According to PET-OMAD-S (machine-learned potential), a two-dimensional structure of tungsten ditelluride (+3% in-plane biaxial strain) (remark: without LO-TO splitting) has a highest zone-center phonon of 235 cm-1.